MgSb2O (Pmna, No. 53) | DFT (r2SCAN) | volume: 20.4 Å³/atom
Li2MgGeTe4 (I-4, No. 82) | DFT (r2SCAN) | volume: 31.5 Å³/atom